{"compound": "amorphous InGaZnO4 quenched at 270 K/ps", "system": "O atom (bonded to 2 In and 1 Zn; to 2 In and 2 Zn without the defect; 3.56 Å from the defect) at interstitial H (charge -1; as H on metal; nearest metals In at 1.8 Å, Zn at 2.1 Å, In at 2.8 Å, Ga at 3.1 Å and Zn at 3.3 Å)", "method": "HSE06 on r²SCAN geometries", "remark": "such values missed their lab check; a learned potential made the glass; usually not the lowest form at this charge; includes a lasting rearrangement of the glass", "C_Q(¹⁷O) [MHz]": 3.63}